DFT results

| compound | theory | valence offset (film less substrate) [eV] | conduction offset (film less substrate) [eV] |
|---|---|---|---|
| hexagonal GaS(0001)/cubic PbTe(100) interface, coincidence cell 2 | r²SCAN+rVV10 with HSE06 band edges | -1.34 | 0.550 |
| tetragonal Na$_{2}$HgO$_{2}$(001)/hexagonal MoSe$_{2}$(0001) interface | r²SCAN+rVV10 with HSE06 band edges | 0.255 | 1.64 |